DFT results

Task: estimate the HLE17 result for AgCuSnTe3 (silver copper tin telluride) (space group #11).
Answer: DOS within ~0.4 eV of E_F 0.493 states/eV per atom

Q: What does r²SCAN give for Ag3BiSe4 (silver bismuth selenide) (space group #7)?
A: The DOS within ~0.4 eV of E_F is 0.591 states/eV per atom.

Q: What does PBEsol give for intermetallic NbNi2Al8 (space group #71) (biaxially strained by +4.5% in the (100) plane) (remark: doubtful: the average over energy may be far from the value at the Fermi level itself, and can even change the other way)?
A: The DOS within ~0.4 eV of E_F is 0.327 states/eV per atom.

Task: estimate the r²SCAN result for intermetallic Ti3Rh6Fe2Ni (space group #12).
Answer: DOS within ~0.4 eV of E_F 0.584 states/eV per atom, near-E_F spin polarization -44.55 % and maximum spin magnetic moment on a single atom 3.358 μB

Q: What does PBEsol give for intermetallic PtFe6Ni7 (space group #123) (6 GPa) (remark: doubtful: the average over energy may be far from the value at the Fermi level itself, and can even change the other way)?
A: The DOS within ~0.4 eV of E_F is 0.936 states/eV per atom.

Q: What does HSEsol+SOC give for Au8In2SnPbSb4 (space group #65)?
A: The DOS within ~0.4 eV of E_F is 0.374 states/eV per atom.

Task: estimate the HSE06 result for intermetallic TaCo (space group #51).
Answer: DOS within ~0.4 eV of E_F 0.660 states/eV per atom

Task: estimate the PBEsol+U result for VWO4 (vanadium tungsten oxide) (space group #26).
Answer: DOS within ~0.4 eV of E_F 0.199 states/eV per atom, near-E_F spin polarization 1.97 % and maximum spin magnetic moment on a single atom 1.830 μB